Simulation summary

bare Mo(110) versus amorphous SiO2 with 4.1 F per nm², initial uptake of MoCl5 after the inhibitor aniline (100 Pa; a full layer wherever it stays), 10 Pa precursor partial pressure / transition-state theory on r2SCAN+rVV10 (no better than guessing on published processes) (remark: this method missed its lab check on sticking probabilities; first steps on ideal surfaces, not a film's selectivity; one patch of a glass that a learned potential made; the limits are for a further step that takes 1 s or no time; the slab has a lower form; this approach missed its lab check on selectivity) / lower limit of log10 of the uptake rate on Mo(110) over that on fluorinated SiO2 (250 °C) 10.7 / lower limit of log10 of the uptake rate on Mo(110) over that on fluorinated SiO2 (400 °C) 7.6 / lower limit of log10 of the uptake rate on Mo(110) over that on fluorinated SiO2 (550 °C) 6.3 / upper limit of log10 of the uptake rate on Mo(110) over that on fluorinated SiO2 (250 °C) 13.8 / upper limit of log10 of the uptake rate on Mo(110) over that on fluorinated SiO2 (400 °C) 14.8 / upper limit of log10 of the uptake rate on Mo(110) over that on fluorinated SiO2 (550 °C) 15.4
diamond cubic Si, Fe–B defect pair (Fe_i–B_Si), charge 0, spin 3/2, about C3v symmetry, nucleus: Si with 1 B at 2.07 Å and 3 Si at 2.39 Å, 4.33 Å from the atom with the most spin / DD-PBE0 on HSE06 geometries (remark: the isotropic part lacks core polarization) / isotropic ²⁹Si hyperfine coupling a -17.0 MHz / axial ²⁹Si hyperfine coupling b (A∥ = a + 2b) -1.41 MHz
non-crystalline In–Ga–Zn oxide with [In]:[Ga]:[Zn] = 3:1:1, O atom (bonded to 2 In, 1 Ga and 1 Zn at 1.84 to 2.32 Å), defect-free, melt-quenched sample 3 / r2SCAN meta-GGA (remark: such values missed their lab check; a learned potential made the glass) / quadrupole coupling C_Q of ¹⁷O -2.75 MHz / field-gradient asymmetry η 0.64
metal-ferroelectric-metal stack of (001)-oriented P4mm PbTiO3 and V(001) electrodes at zero bias, TiO2-terminated film of 17 cation planes, bcc V electrodes coherently strained to the film, sharp interfaces, monodomain / r2SCAN+rVV10 (remark: not checked against measurements; the electrode is strained by up to 7.9%) / out-of-plane strain in the film's middle (relative to the bulk at the same in-plane lattice) -0.2 %
Σ3 [1-10] (55-7)/(-1-13) asymmetrical tilt grain boundary in diamond-structure carbon / HSE06 hybrid DFT (remark: not checked against measurements; a lower structure may exist; may depend on the cell's size) / work of separation 8.55 J/m²
gaseous ReCl3, name: rhenium trichloride / ωB97X-D3(BJ) / shortest Re-Cl distance (center to ligand) 2.246 Å / longest Re-Cl distance (center to ligand) 2.255 Å / smallest Cl-Re-Cl angle 95 degrees / largest Cl-Re-Cl angle 132 degrees
the gas-phase ion-pair formation e⁻ + MoOF3 → MoF3⁺ + O⁻ + e⁻ / CCSD(T)//ωB97X-D3(BJ) (remark: not checked against measurements; some of this molecule's thresholds have a large triples correction) / thermochemical threshold energy at 0 K 14.22 eV
Ru(Me-amd)(CO)2 adsorbed on Ru/Si-terminated CsCl-type RuSi(110), Me-amd: N,N'-dimethylacetamidinate / rev-vdW-DF2 / Ru-N bond length within the adsorbate 2.14 Å / longest Ru-C bond length within the adsorbate 2.00 Å / longest C-O bond length within the adsorbate 1.18 Å